Crystal; Symmetry; Theory; Calculated E_g (direct) [eV]
Rb2SiH6; Fm-3m; HSE; 3.58
cubic antiperovskite K3OI; -; HSE; 2.37
SrP3; C2/m; HSE; 0.32
SiBrCl; P21/m; HSE; 2.76